r²SCAN predicts that palladium telluride (Pd₅Te) [C2/m, no. 12] has a shear modulus μ of 25.2 GPa, a modulus of elasticity of 71.6 GPa, a ν of 0.42, a density of 11.3 g/cm3, a K of 152 GPa and a universal elastic anisotropy (AU) of 22. r2SCAN+rVV10 gives ordered Ba₀.₅Sr₀.₅Cu [P-6m2, no. 187] a shear modulus μ of 9.4 GPa, a modulus of elasticity of 24.6 GPa, a ν of 0.31, a density of 4.48 g/cm3, a K of 21.3 GPa and a universal elastic anisotropy (AU) of 1.9.